Calculations on intermetallic Sc₂Ru₃Co (No. 166) (ε_[0001] = -1%, uniaxial) with PET-OMat-S (machine-learned potential) yield an energy relative to the unstrained cell of 1.081 meV/atom and a uniaxial stress, positive in tension of -2.206 GPa.
With rev-vdW-DF2, we obtain for ordered GeSe₀.₂₅Te₀.₇₅ (No. 26) (under biaxial strain of +1.5% in the (001) plane) an energy relative to the unstrained cell of 3.903 meV/atom and a mean in-plane stress, positive in tension of 1.538 GPa.
Calculations on U₂Co₃Si (uranium cobalt silicide) (No. 194) (under biaxial strain of +1.2% in the (0001) plane) with r2SCAN (remark: doubtful) yield an energy relative to the unstrained cell of 3.692 meV/atom and a mean in-plane stress, positive in tension of 3.527 GPa.
Calculations on CuBaPS₄ (No. 82) (under biaxial strain of +4.5% in the (001) plane) with PET-OMAD-S (machine-learned potential) yield an energy relative to the unstrained cell of 16.53 meV/atom and a mean in-plane stress, positive in tension of 2.485 GPa.
Calculations on In₆N₄PAs (No. 156) (under biaxial strain of -2% in the (0001) plane) with r2SCAN (remark: doubtful) yield an energy relative to the unstrained cell of 9.390 meV/atom.
Calculations on Sn₂La₂O₇ pyrochlore (+1.5% shear deformation between [001] and [110]) with r2SCAN yield an energy relative to the unstrained cell of 0.900 meV/atom and a shear stress of 1.371 GPa.
Calculations on PtCoCu6 (P4/mmm) (+2.4% biaxial strain in the (001) plane, other dimensions held) with PBEsol (remark: doubtful) yield an energy relative to the unstrained cell of 14.70 meV/atom.
Calculations on MgPd5Al4 (P4/mmm) (-3% biaxial strain in the (100) plane, other dimensions held) with OFR2 (remark: doubtful) yield an energy relative to the unstrained cell of 28.11 meV/atom.
Calculations on In5Sn2 (C2/m) (+1.5% uniaxial strain along [100]) with PBEsol yield an energy relative to the unstrained cell of 0.772 meV/atom and a uniaxial stress, positive in tension of 0.841 GPa.
Calculations on Cs2UO2Cl4 (C2/m) (+4.5% biaxial strain in the (010) plane, other dimensions held) with PBEsol yield an energy relative to the unstrained cell of 9.794 meV/atom and a mean in-plane stress, positive in tension of 1.019 GPa.
With r2SCAN, we obtain for intermetallic Sr₆Pt₂Au (No. 162) (under biaxial strain of -2.4% in the (0001) plane) an energy relative to the unstrained cell of 7.222 meV/atom and a mean in-plane stress, positive in tension of -1.243 GPa.
Calculations on Sn₂Cd₂PSb₃ (No. 5) (under biaxial strain of +2.4% in the (001) plane) with r2SCAN yield an energy relative to the unstrained cell of 8.041 meV/atom and a mean in-plane stress, positive in tension of 1.692 GPa.
With PET-OMat-S (machine-learned potential), we obtain for AlMo₄GeC₂ (No. 187) (under biaxial strain of -2.4% in the (10-10) plane) an energy relative to the unstrained cell of 15.83 meV/atom and a mean in-plane stress, positive in tension of -7.993 GPa.
With CHGNet 0.3.0 (machine-learned potential), we obtain for Ta₄N₅ (tantalum nitride) (No. 87) (-4.5% strain along [100], no Poisson relaxation) an energy relative to the unstrained cell of 20.57 meV/atom and a uniaxial stress, positive in tension of -14.25 GPa.
Calculations on KBe2BO3F2 (R-3c) (+2.25% shear strain between [11-20] and [0001]) with PBEsol yield an energy relative to the unstrained cell of 0.367 meV/atom and a shear stress of 0.443 GPa.
Calculations on ZrSiC₂ (No. 156) (under biaxial strain of +2% in the (0001) plane) with PBEsol yield an energy relative to the unstrained cell of 9.324 meV/atom and a mean in-plane stress, positive in tension of 5.743 GPa.
With PET-OMAD-S (machine-learned potential), we obtain for MnP-type WP (No. 62) (ε_[010] = +0.75%, uniaxial) an energy relative to the unstrained cell of 0.623 meV/atom and a uniaxial stress, positive in tension of 1.796 GPa.
With PBEsol, we obtain for Sc₄In₂GaN₇ (scandium indium gallium nitride) (No. 107) (+2.4% strain along [001], no Poisson relaxation) an energy relative to the unstrained cell of 5.947 meV/atom and a uniaxial stress, positive in tension of 6.902 GPa.
Calculations on Zr₆MoWN₁₂ (zirconium molybdenum tungsten nitride) (No. 8) (ε_[010] = +0.5%, uniaxial) with r2SCAN yield an energy relative to the unstrained cell of 0.276 meV/atom and a uniaxial stress, positive in tension of 1.669 GPa.
Calculations on alpha-AgGaO2 (R-3m) (-0.8% uniaxial strain along [0001]) with CHGNet 0.3.0 (machine-learned potential) yield an energy relative to the unstrained cell of 0.730 meV/atom and a uniaxial stress, positive in tension of -2.458 GPa.
Calculations on SnMgP₂O₈ (No. 12) (under biaxial strain of +1% in the (010) plane) with PBEsol yield an energy relative to the unstrained cell of 0.648 meV/atom and a mean in-plane stress, positive in tension of 1.345 GPa.
With LDA, we obtain for beta-HgS (ε_[111] = -2.4%, uniaxial) an energy relative to the unstrained cell of 2.333 meV/atom and a uniaxial stress, positive in tension of -1.233 GPa.
Calculations on InAg₃P₂O₈ (No. 12) ((001) in-plane biaxial strain of +3%, no out-of-plane cell relaxation) with MACE-MPA-0 (machine-learned potential) yield an energy relative to the unstrained cell of 13.32 meV/atom and a mean in-plane stress, positive in tension of 4.944 GPa.
With PBEsol, we obtain for Al₇InN₂P₆ (No. 25) (+2.4% strain along [010], no Poisson relaxation) an energy relative to the unstrained cell of 5.671 meV/atom and a uniaxial stress, positive in tension of 4.206 GPa.